Q: What does r²SCAN+rVV10 give for PrCdGa (space group P6̄2m, hexagonal)?
A: The interfacial adhesion work W_adh with Cu(111) at the r²SCAN+rVV10 level is 2.66 J/m² and the r2SCAN+rVV10 wetting ratio with Cu(111) is 0.71.

Q: What does r²SCAN+rVV10 give for LiTa6C6F2 (space group P-4m2) (partner: Cu(111))?
A: The interfacial adhesion work W_adh with Cu(111) at the r²SCAN+rVV10 level is 0.45 J/m², the r2SCAN+rVV10 wetting ratio with Cu(111) is 0.12 and the interfacial energy γ with the copper (111) surface calculated using r2SCAN+rVV10 is 2.16 J/m².

Q: What does r²SCAN+rVV10 give for Hf₂Ti₃ZnB₈ (space group R3̄m, rhombohedral) (partner: Cu(111))?
A: The interfacial adhesion work W_adh with Cu(111) at the r²SCAN+rVV10 level is 4.27 J/m² and the r2SCAN+rVV10 wetting ratio with Cu(111) is 1.15.

Task: estimate the r²SCAN+rVV10 result for Ti₅Zn₂GaN₂ (space group P6̄m2, hexagonal) (partner: Cu(111)).
Answer: interfacial adhesion work W_adh with Cu(111) at the r²SCAN+rVV10 level 3.80 J/m² and r2SCAN+rVV10 wetting ratio with Cu(111) 1.02

Task: estimate the r²SCAN+rVV10 result for ZrTa₂B₆ (space group P6/mmm, hexagonal) (partner: Cu(111), face: (0 0 1)).
Answer: interfacial adhesion work W_adh with Cu(111) at the r²SCAN+rVV10 level 4.54 J/m²

Task: estimate the r²SCAN+rVV10 result for Lu2Hf4Ga3N3 (space group Cmcm) (partner: Cu(111)).
Answer: interfacial adhesion work W_adh with Cu(111) at the r²SCAN+rVV10 level 4.05 J/m² and r2SCAN+rVV10 wetting ratio with Cu(111) 1.09

Task: estimate the r²SCAN+rVV10 result for Hf5ZnB8 (space group R-3m) (partner: Cu(111)).
Answer: interfacial adhesion work W_adh with Cu(111) at the r²SCAN+rVV10 level 4.33 J/m² and r2SCAN+rVV10 wetting ratio with Cu(111) 1.16

Task: estimate the r²SCAN+rVV10 result for Nb8CoSi3 (space group P4/mcc) (partner: Cu(111)).
Answer: interfacial adhesion work W_adh with Cu(111) at the r²SCAN+rVV10 level 4.16 J/m² and r2SCAN+rVV10 wetting ratio with Cu(111) 1.12